Computed values

cesium sodium zinc fluoride Cs2NaZnF6 in Fm-3m, #225; PBEsol; mean atomic volume 16.4 Å³ per atom
TaVCu6Zn4 intermetallic in I4/mmm, #139, at 20 GPa; PBEsol; mean atomic volume 11.4 Å³ per atom
Rh2IrCu3 intermetallic in Amm2, #38; r2SCAN; mean atomic volume 12.9 Å³ per atom
Be2Hg2STe3 in Pmm2; PET-MAD-S 1.6 (machine-learned potential); mean atomic volume 26.3 Å³ per atom